First-principles data

r2SCAN run on extra Cd atom in organosilicate glass (SiCOH) with CH2 as a quarter of its bridges, net charge +2, mean of per-cell minimum-energy sites (remark: the glass is a bond-switching model) finished: Bader charge of Cd = 1.39 e, net spin moment = 0 Bohr magnetons
r²SCAN+rVV10 run on Cd adatom on a free-standing h-BN monolayer with a 21.8° 5-7 grain boundary with B-B bonds, adsorption minimum, atom coming from beneath the sheet finished: Bader charge of Cd = 0.04 e, μ_Cd (Hirshfeld) = 0.00 Bohr magnetons, net spin moment = 0 Bohr magnetons, shortest Cd–B interatomic distance = 3.46 angstrom
r2SCAN run on Rh [Fm-3m], Cd on Rh's site at the top of the slip by 1/6[11-2] on (111) finished: net atomic charge of Cd from Bader analysis, site nearest the fault plane = 0.45 e, d_min(Cd–X) at the site nearest the fault plane, X = any neighboring atom = 2.692 angstrom, Bader charge on Cd in the bulk-like region far from the fault = 0.46 e, nearest-neighbor distance of Cd far from the fault = 2.732 angstrom, relaxation volume Ω_rel in the bulk-like region distant from the fault = 4.7 Å³
r2SCAN run on interstitial Cd in a-SiN:H with 20 at.% H, charge state 0, averaged over cells (remark: the glass is a bond-switching model) finished: Bader charge of Cd in the initial state of the migration = 0.42 e, M_tot at the migration IS = 0 Bohr magnetons, minimum Cd–neighbour separation at the beginning of the migration path = 2.39 angstrom, distortion energy of the amorphous matrix in the initial state of migration = 1.69 eV